| compound | symmetry | method | result |
|---|---|---|---|
| BaAg2InGe | Imm2, #44 | DFT (r2SCAN) | g(E_F) 0.42 per eV per atom |
| CuPtSnS4 | Imma, #74 | DFT (r2SCAN) | g(E_F) 0.35 per eV per atom |
| Y3SbSe6 | Cmc21, #36 | r²SCAN+rVV10 | E_f -1.65 eV/atom |
| SrAu10Al2 | Fmmm, #69 | DFT (r2SCAN) | modulus of rigidity (G) 21.4 GPa; modulus of elasticity in tension 59.9 GPa; Poisson's ratio 0.40; theoretical density 14.2 g cm⁻³; incompressibility K 101 GPa; A^U 3.7 |
| KCuPuCl6 | P-1, #2 | r²SCAN+U+rVV10 | electric field gradient (EFG) V_zz at copper nuclei -5.69 ×10²¹ V/m²; electric field gradient asymmetry η at the copper nucleus 0.04; Cu NQCC (absolute value) 30.3 MHz; highest-frequency Cu NQR line 15.1 MHz |
| Pd5CdAs | P4/mmm, #123 | DFT (r2SCAN) | interband ε_2 averaged over 800–2500 nm 34 |
| ordered LaI0.5Br2.5 | Pm, #6 | r²SCAN+rVV10 shifted to the HSE06 gap | refractive index for 589 nm light polarised at an angle of 3° to the a-axis 2.11; refractive index approximately perpendicular to (001) at a wavelength of 589 nm 2.14; real part of the refractive index for E ∥ b at 589 nm 2.17 |
| BiCoSe | Pmn21, #31 | DFT (r2SCAN) | mean Bader charge on bismuth atoms 0.40 e; mean Bader charge on cobalt atoms 0.20 e; mean Bader charge on selenium atoms -0.60 e |